Calculations on InAl2AsBi2 [P3m1] (in the InAl2AsSb2 lattice) with r2SCAN yield a near-Fermi-level density of states (DOS, window half-width ≈ 0.2 eV) of 0.049 states/eV per atom.
Calculations on LaPd2Si [R-3m] with HISS yield a near-Fermi-level density of states (DOS, window half-width ≈ 0.2 eV) of 0.393 states/eV per atom, an average Fermi velocity of 7.174 10⁵ m/s, a Hill-averaged shear modulus GH of 24.59 GPa, a Young's modulus E in the Hill approximation of 68.48 GPa, a stiffness matrix element C11 of 162.5 GPa and a stiffness matrix element C12 of 87.77 GPa.
With HSE06, we obtain for BaIr [R-3m] a near-Fermi-level density of states (DOS, window half-width ≈ 0.2 eV) of 0.571 states/eV per atom and a largest local magnetic moment (spin contribution) of 0.629 Bohr magnetons.
Calculations on Y6Al2O [Fm-3m] with optB88-vdW yield a near-Fermi-level density of states (DOS, window half-width ≈ 0.2 eV) of 0.850 states/eV per atom.
Calculations on VNb2Mo5 [I4/mmm] with PBEsol yield a near-Fermi-level density of states (DOS, window half-width ≈ 0.2 eV) of 0.516 states/eV per atom, a Hill-averaged shear modulus GH of 99.45 GPa, a Young's modulus E in the Hill approximation of 263.1 GPa, a stiffness matrix element C11 of 439.3 GPa, a stiffness matrix element C12 of 151.3 GPa and a stiffness matrix element C13 of 152.7 GPa.
With AM05, we obtain for Pd2CuZn [C2/m] a near-Fermi-level density of states (DOS, window half-width ≈ 0.2 eV) of 0.433 states/eV per atom and an average Fermi velocity of 6.740 10⁵ m/s.
Calculations on NaO3 [P21] (under uniaxial strain of -1% in the [001] direction) with r2SCAN+rVV10 yield a near-Fermi-level density of states (DOS, window half-width ≈ 0.2 eV) of 1.123 states/eV per atom, an E(ε) − E(0) of 0.114 meV/atom and an axial stress under uniaxial loading (tensile positive) of -0.198 GPa.
With r2SCAN, we obtain for Ga2SnTe4 [C2/m] (remark: doubtful: this method may have relaxed the cell to another structure than the given one) a near-Fermi-level density of states (DOS, window half-width ≈ 0.2 eV) of 0.204 states/eV per atom, a Hill-averaged shear modulus GH of 10.42 GPa and a Young's modulus E in the Hill approximation of 26.60 GPa.
With r2SCAN, we obtain for MoPt2-type CrNi2 [Immm] a near-Fermi-level density of states (DOS, window half-width ≈ 0.2 eV) of 0.892 states/eV per atom and an average Fermi velocity of 2.979 10⁵ m/s.
With HSE03, we obtain for Rh2MgIn [P4/mmm] a near-Fermi-level density of states (DOS, window half-width ≈ 0.2 eV) of 0.282 states/eV per atom and an average Fermi velocity of 7.335 10⁵ m/s.
With HSE06, we obtain for Ba2TiMnSe6 [P-3m1] (remark: not the ground state) a near-Fermi-level density of states (DOS, window half-width ≈ 0.2 eV) of 0.139 states/eV per atom, a spin polarisation near the Fermi level of 85.65 % and a largest local magnetic moment (spin contribution) of 3.708 Bohr magnetons.
Calculations on Ti2TaGe6 [C222] with r2SCAN yield a near-Fermi-level density of states (DOS, window half-width ≈ 0.2 eV) of 0.319 states/eV per atom.
Calculations on Hf2PdSb3 [P-4m2] with PBEsol yield a near-Fermi-level density of states (DOS, window half-width ≈ 0.2 eV) of 0.534 states/eV per atom.
With LDA, we obtain for YNi4Sn [Cmmm] a near-Fermi-level density of states (DOS, window half-width ≈ 0.2 eV) of 0.755 states/eV per atom.
Calculations on Ta3Rh5 [Cmmm] (+1.6% (001) biaxial strain, out-of-plane dimension fixed) with BEEF-vdW yield a near-Fermi-level density of states (DOS, window half-width ≈ 0.2 eV) of 0.862 states/eV per atom, an E(ε) − E(0) of 11.39 meV/atom and a mean in-plane stress σ∥ (positive = tensile) of 7.453 GPa.
Measurements on CrTe (P63/mmc) find an ordered moment of 2.45 μB (NiAs type, for Cr). Calculations on NiAs-type CrTe with HSE06 yield a near-Fermi-level density of states (DOS, window half-width ≈ 0.2 eV) of 0.268 states/eV per atom, a spin polarisation near the Fermi level of 100 % and a largest local magnetic moment (spin contribution) of 4.077 Bohr magnetons.